Simulation summary

When a (001)-oriented film of NiSi (nickel monosilicide) (thickness of about 8 Å, with substitution of the outermost Si by Al) is calculated with GGA-PBEsol, the work function φ is 4.17 eV. When the (11-20) surface of CrSe (space group P63/mmc) (7.4 Å film) is calculated with GGA-PBEsol (remark: not the ground state), the work function φ is 4.33 eV. In experiments on YSi2 (phase not stated), the work function is 3.26 eV. We ran r2SCAN meta-GGA on a (112̄0)-oriented surface of YSi₂ (yttrium disilicide) (space group P6/mmm) (10.2 Å thick film) and found that its work function φ is 3.84 eV. When a (010)-oriented surface of TiMo₂S₄ (space group C2/m) (6.3 Å thick film) is calculated with GGA-PBEsol, the work function φ is 4.80 eV. Measurements on PtSi (Pnma) find a work function of 4.97 eV. When the (001) surface of orthorhombic PtSi (space group Pnma) (5.9 Å film) is calculated with RPBE, the work function φ is 4.64 eV. We ran GGA-PBE on a (010)-oriented surface of WMoSi₄ (space group Cmmm) (15.7 Å thick film) and found that its work function φ is 4.47 eV. When a 2D form of WSnS₃Se is calculated with GGA-PBE (remark: doubtful), the work function φ is 5.83 eV. Measurements on Ce2O3 (phase not stated) find a work function of 3.21 eV (1700 K, effective work function, thermionic emission). When a (0001)-oriented surface of A-type cerium(III) oxide (17.8 Å thick film) is calculated with GGA-PBEsol, the work function φ is 2.61 eV. When a (112̄0)-oriented surface of PtNiAl₃ (space group P3m1) (4.1 Å thick film) is calculated with DFT-LDA, the work function φ is 4.94 eV. We ran rev-vdW-DF2 on a 2D form of GeBiSbTe₄ (space group R3m) (2-layer stack) (remark: doubtful) and found that its work function φ is 5.36 eV. We ran DFT-LDA on a 2D form of CuSnO₂ (space group P4mm) (3-layer stack) (remark: doubtful) and found that its work function φ is 5.38 eV. We ran GGA-PBEsol on a (010)-oriented surface of In₂GaAsSb₂ (space group Imm2) (19.9 Å thick film) and found that its work function φ is 4.51 eV. When a (001)-oriented surface of TiAu₂ (space group I4/mmm) (8.5 Å thick film) is calculated with GGA-PBEsol, the work function φ is 5.24 eV. When a 2D form of CrPtSe₄ is calculated with GGA-PBE, the work function φ is 5.52 eV. When a (110)-oriented surface of Mn₂NiZn (space group P4/mmm) (8.2 Å thick film) is calculated with GGA-PBEsol, the work function φ is 4.59 eV. When a (010)-oriented surface of AuCuSn₂ (space group Imm2) (16.0 Å thick film) is calculated with GGA-PBE, the work function φ is 4.43 eV. We ran optB86b-vdW on a (001)-oriented film of Al₂Cu (~13 Å thick ({111} of the parent cubic lattice), outermost Cu replaced by Rh) and found that its work function φ is 4.55 eV. We ran PBE+D3(BJ) on a (010)-oriented surface of La₂CdSi (space group Amm2) (9.1 Å thick film) and found that its work function φ is 2.88 eV. We ran rev-vdW-DF2 on a (100)-oriented surface of NbP (niobium phosphide) (space group I4₁md) (8.4 Å thick film) and found that its work function φ is 4.86 eV. When a (111)-oriented surface of L12-ordered CoPd₃ (4.5 Å thick film) is calculated with GGA-PBE, the work function φ is 5.11 eV. When a (100)-oriented surface of InCu₃O₂ (space group P2) (13.7 Å thick film) is calculated with PBE+U, the work function φ is 3.90 eV. When a (112̄0)-oriented surface of TlPb (space group R3̄m) (5.1 Å thick film) is calculated with DFT-LDA, the work function φ is 4.18 eV. When the (010) surface of Ba3Al2Si2 (space group Immm) (7.5 Å film) is calculated with GGA-PBE, the work function φ is 1.92 eV. When the (100) surface of Zr2Au (space group I4/mmm) (5.0 Å film) is calculated with r2SCAN meta-GGA, the work function φ is 3.61 eV.